[r2SCAN] PbMg2O4 (Imma, No. 74): ε_elec from r2SCAN = 3.83
[r2SCAN] Y2O2(O2) (P3121): ε_elec from r2SCAN = 3.89
[r2SCAN] Na5Mg6Zn4Al5S20 (Cm): ε_elec from r2SCAN = 4.65
[r2SCAN] B2F4 (P21/c, No. 14): ε_elec from r2SCAN = 1.92
[r2SCAN] LiB13C2 (Imma, No. 74): ε_elec from r2SCAN = 6.70
[r2SCAN] Cu2Mg11S12 (R-3m): ε_elec from r2SCAN = 5.28